{"formula": "WSe2/MoSe2/WSe2 sandwich structure in the AbA/BcB/CaC configuration (bottom/middle/top)", "case": "sites lettered from the bottom, anions in capitals, strained to a common lattice", "xc": "DFT (LDA)", "remark": "not checked against measurements", "valence band maximum relative to the vacuum above [eV]": -5.218, "conduction band minimum relative to the vacuum above [eV]": -4.200}
{"formula": "parallel-stacked bilayer GaSe in the AbbA BccB configuration", "case": "sites lettered from the bottom, anions in capitals", "xc": "rev-vdW-DF2", "remark": "not checked against measurements", "valence band maximum relative to the vacuum above [eV]": -5.681, "conduction band minimum relative to the vacuum above [eV]": -4.309}
{"formula": "a parallel bilayer of MoS2 in AbA BcB stacking", "case": "under a vertical pressure of 0.5 GPa, sites lettered from the bottom, anions in capitals", "xc": "rev-vdW-DF2", "remark": "not checked against measurements", "valence band maximum relative to the vacuum above [eV]": -5.696, "conduction band minimum relative to the vacuum above [eV]": -4.483}
{"formula": "0°-aligned HfS2-on-GaS heterobilayer in the AbbA CaB registry", "case": "sites lettered from the bottom, anions in capitals, strained to a common lattice", "xc": "r²SCAN+rVV10", "remark": "not checked against measurements", "valence band maximum relative to the vacuum above (at 0.20 of the way from Γ to K) [eV]": -6.328, "share of the valence band maximum on layer 1 from the bottom [%]": 89, "share of the valence band maximum on layer 2 from the bottom [%]": 11, "conduction band minimum relative to the vacuum above (at M) [eV]": -5.159, "share of the conduction band minimum on layer 1 from the bottom [%]": 1, "share of the conduction band minimum on layer 2 from the bottom [%]": 99}
{"formula": "5-layer stack of BN in Ab Bc Ab Ca Ab stacking", "case": "sites lettered from the bottom, anions in capitals", "xc": "rev-vdW-DF2", "remark": "not checked against measurements", "valence band maximum relative to the vacuum above [eV]": -5.952, "conduction band minimum relative to the vacuum above [eV]": -1.770}
{"formula": "4L WS2 with the stacking sequence AbA/BcB/CaC/AcA", "case": "sites lettered from the bottom, anions in capitals", "xc": "optB86b-vdW", "remark": "not checked against measurements", "valence band maximum relative to the vacuum above [eV]": -5.382, "conduction band minimum relative to the vacuum above [eV]": -4.239}
{"formula": "a 5-layer stack of WSe2 in AbA BcB CaC BcB AbA stacking", "case": "sites lettered from the bottom, anions in capitals", "xc": "rev-vdW-DF2 with spin-orbit coupling", "remark": "not checked against measurements", "valence band maximum relative to the vacuum above (at Γ) [eV]": -4.960, "share of the valence band maximum on layer 1 from the bottom [%]": 3, "share of the valence band maximum on layer 2 from the bottom [%]": 24, "share of the valence band maximum on layer 3 from the bottom [%]": 45, "share of the valence band maximum on layer 4 from the bottom [%]": 24, "share of the valence band maximum on layer 5 from the bottom [%]": 3}
{"formula": "bilayer HfS2 (antiparallel, AbC AcB stacking)", "case": "sites lettered from the bottom, anions in capitals", "xc": "optB86b-vdW", "remark": "not checked against measurements", "valence band maximum relative to the vacuum above [eV]": -6.423, "conduction band minimum relative to the vacuum above [eV]": -5.308}
{"formula": "antiparallel bilayer of InSe in AbbA BaaB stacking", "case": "sites lettered from the bottom, anions in capitals", "xc": "rev-vdW-DF2", "remark": "not checked against measurements", "valence band maximum relative to the vacuum above [eV]": -5.867, "conduction band minimum relative to the vacuum above [eV]": -4.887}
{"formula": "AbC BcA-stacked parallel SnS2-on-HfS2 heterobilayer", "case": "sites lettered from the bottom, anions in capitals, strained to a common lattice", "xc": "rev-vdW-DF2 with spin-orbit coupling", "remark": "not checked against measurements", "valence band maximum relative to the vacuum above (at Γ) [eV]": -6.571, "share of the valence band maximum on layer 1 from the bottom [%]": 99, "share of the valence band maximum on layer 2 from the bottom [%]": 1, "conduction band minimum relative to the vacuum above (at M) [eV]": -5.526, "share of the conduction band minimum on layer 1 from the bottom [%]": 46, "share of the conduction band minimum on layer 2 from the bottom [%]": 54}
{"formula": "4L-MoSe2 in the AbA-BcB-CbC-AcA configuration", "case": "sites lettered from the bottom, anions in capitals", "xc": "DFT (LDA)", "remark": "not checked against measurements", "valence band maximum relative to the vacuum above [eV]": -5.140, "conduction band minimum relative to the vacuum above [eV]": -4.290}
{"formula": "an α-In2Se3-type monolayer of In2S3", "case": "at -2% biaxial strain, relaxed from a polar start, fourfold metal below and sixfold above", "xc": "PBEsol with spin-orbit coupling", "remark": "not checked against measurements; another form is lower than the polar one", "valence band maximum relative to the vacuum above (at Γ) [eV]": -6.895, "conduction band minimum relative to the vacuum above (at Γ) [eV]": -5.693}
{"formula": "H-WSTe/WSe2 heterobilayer with AbA CaC stacking (top layer S-W-Te from the bottom up)", "case": "sites lettered from the bottom, anions in capitals, strained to a common lattice", "xc": "rev-vdW-DF2", "remark": "not checked against measurements", "valence band maximum relative to the vacuum above [eV]": -3.803, "conduction band minimum relative to the vacuum above [eV]": -3.268}
{"formula": "one-monolayer-thick SnS nanosheet adopting the SnS structure type", "case": "at +2% strain along the zigzag axis with the other axis held, relaxed from a polar start", "xc": "DFT (LDA)", "remark": "not checked against measurements; the polar form has no barrier to reversal; another form is lower than the polar one", "valence band maximum relative to the vacuum above [eV]": -4.647, "conduction band minimum relative to the vacuum above [eV]": -3.513}
{"formula": "stack of MoS2, WS2 and WS2 (bottom to top) in AbA CaC BcB stacking", "case": "sites lettered from the bottom, anions in capitals, strained to a common lattice", "xc": "DFT (LDA)", "remark": "not checked against measurements", "valence band maximum relative to the vacuum above [eV]": -5.282, "conduction band minimum relative to the vacuum above [eV]": -4.226}
{"formula": "3-layer stack of GaS in AbbA BaaB AbbA stacking", "case": "sites lettered from the bottom, anions in capitals", "xc": "HSE06 on r²SCAN+rVV10 geometries", "remark": "not checked against measurements", "valence band maximum relative to the vacuum above (at 0.12 of the way from Γ to M) [eV]": -6.362, "share of the valence band maximum on layer 1 from the bottom [%]": 24, "share of the valence band maximum on layer 2 from the bottom [%]": 52, "share of the valence band maximum on layer 3 from the bottom [%]": 24, "conduction band minimum relative to the vacuum above (at M) [eV]": -3.726, "share of the conduction band minimum on layer 1 from the bottom [%]": 24}
{"formula": "a 3-layer stack of H-MoTe2 in AbA BaB AbA stacking", "case": "sites lettered from the bottom, anions in capitals", "xc": "rev-vdW-DF2", "remark": "not checked against measurements", "valence band maximum relative to the vacuum above [eV]": -4.998, "conduction band minimum relative to the vacuum above [eV]": -4.150}
{"formula": "antiparallel bilayer of ZrS2 on H-MoTe2 in AbA CbA stacking", "case": "sites lettered from the bottom, anions in capitals, strained to a common lattice", "xc": "optB86b-vdW", "remark": "not checked against measurements; rough, as the gap is nearly or fully closed", "valence band maximum relative to the vacuum above [eV]": -5.589, "conduction band minimum relative to the vacuum above [eV]": -5.577}
{"formula": "a bilayer of MoSSe (S-Mo-Se from the bottom) in AbA CbC stacking", "case": "sites lettered from the bottom, anions in capitals", "xc": "r²SCAN+rVV10", "remark": "not checked against measurements", "valence band maximum relative to the vacuum above (at Γ) [eV]": -4.734, "share of the valence band maximum on layer 1 from the bottom [%]": 83, "share of the valence band maximum on layer 2 from the bottom [%]": 17, "conduction band minimum relative to the vacuum above (at K) [eV]": -3.835, "share of the conduction band minimum on layer 1 from the bottom [%]": 0.00, "share of the conduction band minimum on layer 2 from the bottom [%]": 100}
{"formula": "a stack of α-In2Se3 (fourfold side down), α-In2Se3 (fourfold side up) and α-In2Se3 (fourfold side down) (bottom to top) in AbBcA CbAaC BcCaB stacking", "case": "sites lettered from the bottom, anions in capitals", "xc": "rev-vdW-DF2 with spin-orbit coupling", "remark": "not checked against measurements", "valence band maximum relative to the vacuum above (at Γ) [eV]": -6.386, "share of the valence band maximum on layer 1 from the bottom [%]": 41, "share of the valence band maximum on layer 2 from the bottom [%]": 59, "share of the valence band maximum on layer 3 from the bottom [%]": 0.00, "conduction band minimum relative to the vacuum above (at Γ) [eV]": -6.063, "share of the conduction band minimum on layer 1 from the bottom [%]": 22}
{"formula": "a parallel bilayer of PtSe2 on HfS2 in AbC BcA stacking", "case": "sites lettered from the bottom, anions in capitals, strained to a common lattice", "xc": "DFT (LDA)", "remark": "not checked against measurements", "valence band maximum relative to the vacuum above [eV]": -5.773, "conduction band minimum relative to the vacuum above [eV]": -5.301}
{"formula": "a bilayer of GaSe-type Ga2SSe (Se-Ga-Ga-S from the bottom) on H-MoTe2 in AbA CbbC stacking", "case": "sites lettered from the bottom, anions in capitals, strained to a common lattice", "xc": "rev-vdW-DF2 with spin-orbit coupling", "remark": "not checked against measurements", "valence band maximum relative to the vacuum above (at K) [eV]": -5.265, "share of the valence band maximum on layer 1 from the bottom [%]": 100, "share of the valence band maximum on layer 2 from the bottom [%]": 0.00, "conduction band minimum relative to the vacuum above (at K) [eV]": -4.437, "share of the conduction band minimum on layer 1 from the bottom [%]": 100, "share of the conduction band minimum on layer 2 from the bottom [%]": 0.00}
{"formula": "a bilayer of H-MoSTe (Te-Mo-S from the bottom) on MoSe2 in AbA CbC stacking", "case": "sites lettered from the bottom, anions in capitals, strained to a common lattice", "xc": "HSE06 on r²SCAN+rVV10 geometries", "remark": "not checked against measurements", "valence band maximum relative to the vacuum above (at Γ) [eV]": -6.377, "share of the valence band maximum on layer 1 from the bottom [%]": 1, "share of the valence band maximum on layer 2 from the bottom [%]": 99, "conduction band minimum relative to the vacuum above (at K) [eV]": -5.406, "share of the conduction band minimum on layer 1 from the bottom [%]": 100, "share of the conduction band minimum on layer 2 from the bottom [%]": 0.00}
{"formula": "parallel-stacked bilayer SnSe2 (AbC AbC)", "case": "sites lettered from the bottom, anions in capitals", "xc": "optB86b-vdW", "remark": "not checked against measurements", "valence band maximum relative to the vacuum above [eV]": -6.056, "conduction band minimum relative to the vacuum above [eV]": -5.496}